Computed values

ordered Hf0.2Ti0.8Ru [P4/mmm]; r²SCAN; C11: 438 GPa; C12: 113 GPa; C13: 120 GPa; C33: 439 GPa; C44: 89.5 GPa; C66: 89.3 GPa
AgIn4Sn4 [I-42m]; r²SCAN; perceptual lightness L*: 94; CIELAB a*: 0.00; yellowness (b*): 0.00; C*: 0.00
PtSn2Bi2Se2 [C2/m]; r2SCAN+rVV10; product of resistivity and electron mean free path along the least favourable axis: 57.2 ×10⁻¹⁶ Ω m²
V4W4Mo3 [C2/m]; r²SCAN; incompressibility: 263 GPa
Cu2InGaTe2Se2 [C2]; r2SCAN+rVV10; B/G: 2.41; longitudinal sound velocity vL: 4.00 km/s; transverse sound velocity: 2.07 km/s; average speed of sound: 2.31 km/s; Debye temperature: 234 K; theoretical minimum κL: 0.52 W/m-K
CaGe7N10 [Pc]; r²SCAN; E_f: -0.23 eV/atom
Na3SmMn3O3(AsO4)3 [P6_3/m]; HSE06 (remark: 4f levels left out); calculated min. direct gap: 3.16 eV
Zr4Al2S [C2/m]; r²SCAN; magnitude of the S quadrupole coupling constant: 2.29 MHz; position of the highest-frequency peak in the sulfur NQR spectrum: 1.14 MHz